First-principles data

Sr2Pt4Si3 in I-4m2, no. 119, biaxially strained by -3% in the (100) plane, cell otherwise fixed by r²SCAN -> reflectivity at 589 nm 45.60 %, index of refraction at 589 nm 2.502, imaginary refractive index (589 nm) 2.476, index of refraction at 193 nm 1.581, imaginary refractive index (193 nm) 1.704
PbTiO3 in R3c, no. 161 by HSE06+BSE -> reflectivity at 589 nm 21.92 %, index of refraction at 589 nm 2.760; vs lab value: PbTiO3 (tetragonal, P4mm): refractive index = 2.75 (at 589 nm)
Cu2NiAl3 in P4/mmm by r²SCAN -> reflectivity at 589 nm 65.33 %, imaginary refractive index (589 nm) 4.281, imaginary refractive index (193 nm) 2.206
K2BaPtO4 in I-4m2, no. 119, +2% biaxial strain parallel to (001) by SCAN -> reflectivity at 589 nm 20.23 %, index of refraction at 589 nm 1.272, imaginary refractive index (589 nm) 1.103, index of refraction at 193 nm 2.229, imaginary refractive index (193 nm) 1.006
In5C3As in P6_3mc, no. 186 by GGA-PBEsol -> reflectivity at 589 nm 40.82 %, index of refraction at 589 nm 3.939, imaginary refractive index (589 nm) 1.493, index of refraction at 193 nm 1.474, imaginary refractive index (193 nm) 2.350
HfTaGaC in P-3m1, no. 164 by MS1 -> reflectivity at 589 nm 48.48 %, index of refraction at 589 nm 3.493, imaginary refractive index (589 nm) 2.633, index of refraction at 193 nm 2.023, imaginary refractive index (193 nm) 2.218
PtGe in P6_3/mmc, no. 194, using the NiGe cell parameters by TASK -> reflectivity at 589 nm 62.31 %, index of refraction at 589 nm 1.796, imaginary refractive index (589 nm) 3.353, index of refraction at 193 nm 2.320, imaginary refractive index (193 nm) 1.487
Ba4PbSeI2 in P2/m, no. 10, -4.5% biaxial strain parallel to (001) by LDA -> reflectivity at 589 nm 25.21 %, index of refraction at 589 nm 2.407, imaginary refractive index (589 nm) 1.125, index of refraction at 193 nm 1.614, imaginary refractive index (193 nm) 1.559